Computed values

Formula, Symmetry, Case, Method, Result
VF4, "P21/c, No. 14", -, r2SCAN+U+rVV10, largest altermagnetic splitting 0.04 eV; mean altermagnetic splitting 0.015 eV; lead of the best altermagnetic order over the best other 0.0 meV per magnetic atom
ScNi, "Cmcm, No. 63", -, DFT-r2SCAN, density 5.28 g/cm³; energy above competing phases 27 meV/atom; cohesive energy 4.78 eV/atom; states at Fermi level 0.72 per eV per atom
CsCu2VS4, Ama2, -, DFT-HSE06, theoretical band gap 2.16 eV
Tl3TaSe4, "I-43m, No. 217", -, "PBEsol, quasi-harmonic to first order", mean linear thermal expansion at 300 K by PBEsol 26.4 10⁻⁶/K; mean Grüneisen parameter at 300 K by PBEsol 1.42; thermal pressure coefficient at 300 K by PBEsol 1.91 MPa/K
CaMg2FeNi8, "R-3m, No. 166", "double counting: fixed, kelvin: 600", "PBEsol+DMFT at 600 K with a fixed double counting, paramagnetic", paramagnet's gap by DMFT 0.0 eV; paramagnet's largest lasting local moment along one axis by DMFT 2.2 μB; largest instantaneous local moment along one axis by DMFT 2.48 μB
vacancy-ordered double perovskite Rb2PtBr6, -, -, "an optimally tuned hybrid (PBE-based, with a spin-orbit correction)", "theoretical excess of the least direct gap over the band gap, by the optimally tuned hybrid 0.11 eV"
LiMnRe3O12, "P1, No. 1", -, r2SCAN+U, net magnetic moment 0.00 μB/atom
VCo2Zn, "Fm-3m, No. 225", -, DFT-r2SCAN, formation energy -0.15 eV/atom